First-principles data

With HISS, we obtain for Sc4RhPd2In [R-3m] a D(E) averaged from about 0.4 eV below to about 0.4 eV above E_F of 0.399 states/eV per atom.
Calculations on SrMgPdGe2 (100) [I-4m2] (film thickness 6.4 Å) with r2SCAN+rVV10 (remark: doubtful) yield a D(E) averaged from about 0.2 eV below to about 0.2 eV above E_F of 0.481 states/eV per atom.